boron interfacial diffusion at the coincidence-lattice interface of W(110) against N-terminated TiN(111), matched at 14:13 surface cells, rotated by 0.8°, TiN strained by 0.8% and -2.2% by DFT (r2SCAN) (remark: this method missed its lab check; an idealized interface) => segregation energy from its most stable site in bulk W (negative if bound) -2.08 eV